formula  symmetry  system  experiment  functional  result
V9O17  P-1  -  -  r2SCAN+U  D_calc 4.65 g/cm³; formation energy ΔEcp relative to the most competing phases 3 meV/atom
Ag-Al compound Ag5Al4  P-1, triclinic  -  -  r²SCAN  D_calc 7.28 g/cm³; formation energy ΔEcp relative to the most competing phases 21 meV/atom; cohesion energy 3.22 eV/atom; DOS at the Fermi level 0.19 per eV per atom
Pb3TeSe2  P-3m1, trigonal  -  -  vdW-DF3-opt2  D_calc 8.14 g/cm³; formation energy ΔEcp relative to the most competing phases 6 meV/atom
tetragonal lead titanate  P4mm, tetragonal  -  density = 7.82 g/cm³ (macedonite, tetragonal, natural mineral)  r²SCAN  D_calc 7.60 g/cm³; formation energy ΔEcp relative to the most competing phases -27 meV/atom; cohesion energy 5.75 eV/atom
Li9Nb14S28 (lithium niobium sulfide)  P-1, triclinic  -  -  r²SCAN  D_calc 4.23 g/cm³; formation energy ΔEcp relative to the most competing phases 2 meV/atom; cohesion energy 5.12 eV/atom; DOS at the Fermi level 0.31 per eV per atom
Cu2ZrBr6 (copper zirconium bromide)  C2/m, monoclinic  -  -  r2SCAN+rVV10  D_calc 4.67 g/cm³; cohesion energy 3.57 eV/atom
La2Ga2Si (lanthanum gallium silicide)  Cmcm, orthorhombic  -  -  r2SCAN+rVV10  D_calc 6.07 g/cm³; formation energy ΔEcp relative to the most competing phases 8 meV/atom; cohesion energy 4.68 eV/atom; DOS at the Fermi level 0.47 per eV per atom
wurtzite zinc telluride  -  -  ZnTe (F-43m): density = 5.636 g/cm³ (300 K); ZnTe (ZnS type, F-43m): cohesive energy = 109 kcal/mol (atomization enthalpy at 298 K, thermochemical cycle)  r2SCAN+rVV10  D_calc 5.68 g/cm³; formation energy ΔEcp relative to the most competing phases 6 meV/atom; cohesion energy 2.60 eV/atom
Sc2V2O7 (scandium vanadium oxide)  C2/m, monoclinic  -  -  r2SCAN+U  D_calc 3.60 g/cm³; formation energy ΔEcp relative to the most competing phases 18 meV/atom
Ti3ON  Imm2  -  -  LDA  D_calc 5.38 g/cm³; formation energy ΔEcp relative to the most competing phases 32 meV/atom; DOS at the Fermi level 0.67 per eV per atom
Lu2CSe  R-3m, rhombohedral  -  -  r²SCAN  D_calc 9.90 g/cm³; formation energy ΔEcp relative to the most competing phases -99 meV/atom; cohesion energy 6.10 eV/atom
Ta5Mo11  Pm  -  -  r²SCAN  D_calc 12.50 g/cm³; formation energy ΔEcp relative to the most competing phases 48 meV/atom; cohesion energy 6.48 eV/atom; DOS at the Fermi level 0.44 per eV per atom
BaY2PtO5 (barium yttrium platinum oxide)  P4/mbm, tetragonal  -  -  r²SCAN  D_calc 7.78 g/cm³; formation energy ΔEcp relative to the most competing phases 8 meV/atom; cohesion energy 6.31 eV/atom
ordered Sr0.75Ca0.25HfO3  Pm, monoclinic  -  -  r²SCAN  D_calc 7.48 g/cm³; formation energy ΔEcp relative to the most competing phases 8 meV/atom; cohesion energy 6.99 eV/atom
Y-Pt-Ga compound Y3Pt4Ga7  C2/m, monoclinic  without spin polarization  -  r2SCAN+rVV10  D_calc 10.12 g/cm³; cohesion energy 5.16 eV/atom; DOS at the Fermi level 0.419 per eV per atom
Ti3NbC (titanium niobium carbide)  C2/m, monoclinic  -  -  r²SCAN  D_calc 5.53 g/cm³; formation energy ΔEcp relative to the most competing phases 98 meV/atom; cohesion energy 5.97 eV/atom; DOS at the Fermi level 0.82 per eV per atom
Tc-Rh-Al compound TcRhAl2  Fm-3m, cubic  -  -  r²SCAN  D_calc 7.81 g/cm³; formation energy ΔEcp relative to the most competing phases 121 meV/atom; cohesion energy 5.43 eV/atom; DOS at the Fermi level 0.91 per eV per atom
In2MoO6 (indium molybdenum oxide)  P321, trigonal  -  -  r²SCAN  D_calc 6.37 g/cm³; cohesion energy 4.95 eV/atom
Sc2CO  R-3m, rhombohedral  -  -  r2SCAN+rVV10  D_calc 4.12 g/cm³; formation energy ΔEcp relative to the most competing phases 22 meV/atom; cohesion energy 6.92 eV/atom; DOS at the Fermi level 0.03 per eV per atom
CaMg14CrO16 (calcium magnesium chromium oxide)  Pmmm, orthorhombic  -  -  HSE06  D_calc 3.68 g/cm³; formation energy ΔEcp relative to the most competing phases 61 meV/atom
Ca4N2S  Cmcm, orthorhombic  -  -  r²SCAN  D_calc 2.76 g/cm³; formation energy ΔEcp relative to the most competing phases 17 meV/atom; cohesion energy 4.35 eV/atom
LiIn2S3Br  R-3m, rhombohedral  -  -  r2SCAN+rVV10  D_calc 4.31 g/cm³; formation energy ΔEcp relative to the most competing phases 33 meV/atom; cohesion energy 3.52 eV/atom
Ba15MgO4F24  Cm  -  -  PBE0  D_calc 4.66 g/cm³; formation energy ΔEcp relative to the most competing phases 74 meV/atom
Ga11CrSe30  P1  -  -  r2SCAN+rVV10  D_calc 5.04 g/cm³; formation energy ΔEcp relative to the most competing phases 45 meV/atom; cohesion energy 3.27 eV/atom
CaTi2SnO6 (calcium titanium tin oxide)  Amm2, orthorhombic  -  -  r²SCAN  D_calc 4.54 g/cm³; formation energy ΔEcp relative to the most competing phases 39 meV/atom; cohesion energy 6.14 eV/atom
CaAl4O7 (calcium dialuminate)  C2/c, monoclinic  -  density = 2.91 g/cm³ (printed as relative density)  r²SCAN  D_calc 2.90 g/cm³; formation energy ΔEcp relative to the most competing phases 3 meV/atom; cohesion energy 6.34 eV/atom
Li5AlCl8 (lithium aluminum chloride)  Cmmm, orthorhombic  -  -  r2SCAN+rVV10  D_calc 2.22 g/cm³; formation energy ΔEcp relative to the most competing phases 3 meV/atom; cohesion energy 3.64 eV/atom
Li2GaBO4  I-4, tetragonal  -  -  r²SCAN  D_calc 3.70 g/cm³; cohesion energy 5.30 eV/atom
Ca7AgPd8Te8O48  P-1  -  -  r2SCANh  D_calc 5.49 g/cm³; formation energy ΔEcp relative to the most competing phases 4 meV/atom
Y8OsSi7O28  Cm, monoclinic  -  -  revTPSS  D_calc 4.35 g/cm³
perovskite CuSeO3  Pnma  -  -  r²SCAN  D_calc 5.37 g/cm³; formation energy ΔEcp relative to the most competing phases 16 meV/atom; cohesion energy 3.76 eV/atom
Fe-Co compound FeCo6  R-3, rhombohedral  -  -  r²SCAN  D_calc 8.88 g/cm³; formation energy ΔEcp relative to the most competing phases 63 meV/atom; cohesion energy 4.72 eV/atom; DOS at the Fermi level 0.73 per eV per atom